First-principles data

We ran LAK on r²SCAN geometries on an O atom (bonded to 3 In; 3.99 Å from the defect) at an O vacancy holding one H (charge -1; as H on metal; the missing O was bonded to 3 In; nearest metals In at 1.8 Å, In at 2.1 Å, In at 2.7 Å, In at 3.5 Å and In at 3.6 Å) in a-InZnO (In:Zn = 2:1) (remark: such values missed their lab check; a learned potential made the glass; it may ionize in a larger cell; metals trap two of the electrons, and in HSE06 such forms are almost never as stable as charge +1) and found that its quadrupole coupling C_Q of ¹⁷O is 3.27 MHz. We ran DFT (r2SCAN) on an O atom (bonded to 3 In; 2.76 Å from the defect) at interstitial H (charge -1; as H on metal; nearest metals Zn at 1.6 Å, In at 1.9 Å, In at 2.3 Å, Zn at 3.0 Å and Zn at 3.5 Å) in amorphous oxide with a metal composition of In:Ga:Zn = 3:1:1 (remark: such values missed their lab check; a learned potential made the glass; usually not the lowest form at this charge) and found that its quadrupole coupling C_Q of ¹⁷O is 5.54 MHz and its field-gradient asymmetry η is 0.54.